When neutral Bᵢ in HfTi₂AlN [Cmcm] (30-atom cell) is calculated with DFT-r2SCAN, the largest atomic shift in the host crystal is 0.129 Å.